crystal	space group	method	remark	E_mix (ref. GaN and ScN, both P63mc) [meV per atom]
Sc5GaN6	P-62m	DFT (PBEsol)	doubtful: the cell and its end members may not have kept one structure	72.69